Simulation summary

Calculations on tetragonal Ga2AlP3 in I-4m2, no. 119 with PBEsol yield an E_f of -0.5 eV/atom.